Simulation summary

Co2Pt3 (space group I4/mmm) / r²SCAN / shear modulus G 99 GPa / E-modulus 260 GPa
Sc5Se4 (space group I4/m), (110) surface / r²SCAN / vacuum work function 3.0 eV
SrZn2Sb2 (space group I4/mmm) / r²SCAN / heat of formation -0.5 eV per atom
LaMgAl3 (space group I4mm) / r²SCAN / atomic volume 22 A^3/atom
skutterudite LaPt4Ge12 / r²SCAN, for the best-conducting or the mean polarisation (remark: above a zero of ε1 at 1.68 eV that is too damped to count) / lowest plasmon energy ħω_p (highest-conductivity or averaged polarization) 17.47 eV
Bi4TeSe2 (space group R-3m), (10-17) facet / r²SCAN+D4 / surface energy 0.5 J m⁻²
Sc5SbSe5 (space group C2/m) / Ziman's formula (on r²SCAN's electron-phonon coupling, with PBEsol's spin-orbit correction) / (1/ρ)(dρ/dT) of the phonon-limited resistivity at 300 K in r2SCAN with any SOC correction 0.370 % per K
AlAsO3 (aluminum arsenite) (space group Pnma) / HSE06 / heat of formation -1.9 eV per atom
Ho3Ag4Sn4 (space group Immm) / r²SCAN (remark: 4f moments left out) / net magnetization 0.0 μB per atom
Al3S4 (space group Fd-3m) / isotropic Eliashberg theory in r²SCAN / isotropic Eliashberg Tc 0.4 K
YBi3Te6 (space group R3m) / HSE06+D3 / atomic volume 32 A^3/atom
AgCu2AsTe4 (space group I-42m) / r²SCAN / net magnetization 0.0 μB per atom
calcite-type gallium borate / ensemble Monte Carlo (on r²SCAN's valleys corrected by HSE06) / maximum of the electron velocity–field curve 2.02 10⁷ cm/s / electric field to reach 90% of the maximum electron drift velocity 860 kV/cm / electron mobility parallel to the electric field (Monte Carlo) 80 cm²/Vs / average electron energy at 20 kV/cm 0.041 eV / electron ⟨v⟩ over the first 50 nm travelled at F = 20 kV/cm 0.14 10⁷ cm/s / v_drift (electrons, F = 20 kV/cm) 0.151 10⁷ cm/s
Lu2(CN2)3 (space group R-3c) / r²SCAN, of the electrons alone, at long wavelengths / real part of the refractive index 1.906 / linear birefringence 0.556
half-Heusler HfPdSn / derived from AMSET without the carriers' screening of phonons (r²SCAN's bands fitted to HSE06's, with spin-orbit coupling), and from the phonons' Boltzmann equation (r²SCAN) / maximum p-type thermoelectric figure of merit at 600 K (κL scaled from 300 K) 0.445
Mg4Zr3 (space group I4/mmm) / r²SCAN / bulk modulus B0 60 GPa
MgCr4S8 (space group F-43m) / r²SCAN / atomic volume 19 A^3/atom
MgZn3Se4 (space group I-42m) / derived from AMSET without the carriers' screening of phonons (r²SCAN's bands fitted to HSE06's, with spin-orbit coupling), and from the phonons' Boltzmann equation (r²SCAN) / maximum p-type thermoelectric figure of merit at 900 K (κL scaled from 300 K) 0.274
HoBi(AsO4)2 (space group I-4m2) / r²SCAN / r2SCAN-BTE phonon thermal conductivity at 300 K, maximised over all directions 6.58 W/mK
fingerite (Cu11V6O26) / r²SCAN+U / bulk modulus B0 79 GPa
PdSnSe2 (space group Pmn21), (010) facet / r²SCAN+rVV10 / surface energy 0.5 J m⁻²
MgAl5O8 (space group F-43m) / r²SCAN, from the optical spectrum / Drude plasma energy ħω_p 2.74 eV
Ca3Ag2Ge (space group P-3m1) / r²SCAN, from the optical spectrum / Drude plasma energy ħω_p 3.32 eV
Al(IO3)3 (aluminum iodate) (space group P63) / r²SCAN (remark: without LO-TO splitting) / highest Γ-point phonon frequency 841 1/cm